First-principles data

HSE06 on r2SCAN+rVV10 geometries run on free-standing (001) slab of polar orthorhombic (Pca21) HfO2 with 6 cation layers, c is the polar axis, NH on O sites at 1 per 26 Å² on each surface, faces assigned from the as-cleaved polarization (remark: not checked against measurements; the film left that phase as it relaxed, and what it became depends on the search) finished: area-normalized excess energy ΔE/2A (average of both faces, relative to the crystal and free NH3 and H2O at 0 K) = 2.017 J m-2, energy measured from bulk monoclinic (P21/c) and reservoirs of free NH3 and H2O at 0 K = 622.2 meV per cation
r2SCAN+rVV10 run on freestanding Hf0.5Zr0.5O2 membrane with (112) faces and 8 cation layers, derived from the tetragonal P42/nmc polymorph, Miller indices referred to a 3.6 × 3.6 × 5.2 Å cell, alternating Hf and Zr planes, 1 O each replaced by 2 F per surface per 37 Å² cell (remark: not checked against measurements; the film left that phase as it relaxed, and what it became depends on the search) finished: area-normalized excess energy ΔE/2A (average of both faces, relative to the crystal and free HF and H2O at 0 K) = 0.367 J m-2, energy measured from bulk monoclinic (P21/c) and reservoirs of free HF and H2O at 0 K = 199.9 meV per cation, absolute vacuum-level difference between the two surfaces = 0.00 eV
PBEsol on r2SCAN+rVV10 geometries run on free-standing (101) slab of polar orthorhombic (Pca21) ZrO2 with 8 cation layers, polar direction [001], 1×2 periodicity, OH⁻/H⁺ adsorbed on the positive/negative surface, 1 of each ion per 74 Å² cell (remark: not checked against measurements; includes the effect of the field from its faces' net charge) finished: surface excess energy per unit area relative to the parent crystal and gaseous H2O at 0 K, averaged over both sides = 1.423 J m-2, energy with respect to the bulk monoclinic (P21/c) phase and isolated H2O at 0 K = 464.0 meV per cation, reaction energy relative to the bare film per pair of charges added to the surfaces, with uptake of H2O (negative if favorable) = -3.340 eV